First-principles data

1. near-interface O vacancy complexed with 2 H atoms at a-Al2O3/β-Ga2O3(-201), 3.3 Å into the β-Ga2O3 from interface 1: hybrid DFT (HSE06) (remark: one site in one model; the passivant doesn't stay bonded at the defect; includes a wider rearrangement of the stack; its depth differs with its charge; this method missed its lab check) (+4/+2) charge-state transition level above the valence-band edge of β-Ga2O3 1.80 eV